Simulation summary

Within r²SCAN+rVV10, the reaction O-H* + GeCl4 → O-GeCl3* + HCl (first ligand exchange) on hydroxylated α-Al2O3(0001) with 15.3 bridging OH per nm² (1.37 nm² surface cell) is found to have a change in outward dipole moment per cell from the pre-reaction to the post-reaction surface (any gaseous product removed) of -0.41 e Å.